## (101) surface of α-cristobalite SiO2 with 4.9 Q³ silanols/nm², band of the Hf-O stretch of OH bonded to Hf and Zn (one mode per cell) at the reacting site after the step Hf-O-H* + ZnEt2 → Hf-O-ZnEt* + C2H6 (earlier: HfCl4 binds at O-H and loses Cl as HCl, then H2O replaces the grafted group's Cl with OH, releasing HCl (three times)), 1.6 nm² supercell
DFT-PBEsol results
remark: not checked against measurements; another conformer than in r2SCAN+rVV10; the product may have lower forms; rough, from few k-points
I_IR per cell (in-plane, x + y): 240 km/mol